## AlSc3O6 (R3)
LDA results
electron effective mass: 2.33 m_e

## trigonal Li3GdAs2 (No. 164)
PBEsol results
lattice constant a: 4.210 Å
lattice constant c: 6.730 Å
density: 5.270 g/cm³
mean distance to the nearest neighbour: 2.614 Å